Simulation summary

crystal; symmetry; method; remark; magnetic moment [μB/atom]
orthorhombic Mn₂YLaAs₂Te₂; Pmm2, No. 25; r2SCAN+rVV10; -; 0.00
monoclinic CoHf₂SrP₄; P2₁/m, No. 11; r2SCAN+rVV10; the magnetic order is undecided; 0.05
AlPON2; Cc; r²SCAN; -; 0.00
monoclinic NiLa₂O₅; C2/m, No. 12; r2SCAN+U; -; 0.00
monoclinic BaBeC₂O₆; C2, No. 5; HSE; -; 0.00
FeRu2P3; Pnma; r²SCAN; -; 0.00
monoclinic WGaLaO₆; P2/c, No. 13; r²SCAN; -; 0.00
CoMn2S3; Cmc21; r2SCAN+rVV10; -; 0.00
orthorhombic CrNbP₃; Cmc2₁, No. 36; r2SCAN+rVV10; -; 0.00
FeNi2Bi; Pmna; r2SCAN+rVV10; -; 1.05
rhombohedral Zr₄C₃N; R3̄m, No. 166; r²SCAN; -; 0.00
trigonal TaSiO₄; P321, No. 150; r²SCAN; -; 0.00
triclinic MoBiO₄; P1̄, No. 2; r2SCAN+rVV10; -; 0.00
trigonal InZn₂AgS₄; P3m1, No. 156; r2SCAN+rVV10; -; 0.00
monoclinic VCu₂S₂; C2/m, No. 12; r2SCAN+rVV10; -; 0.00
cubic Al₄Ni₃YO₁₂; Im3̄, No. 204; r²SCAN; -; 0.15